First-principles data

formula, symmetry, functional, surface energy per unit area [J/m2]
SnTi3(221) surface, Pm-3n, r²SCAN, 1.84